TiNbRh6In4 (space group #139) by PBEsol => bulk modulus 166 GPa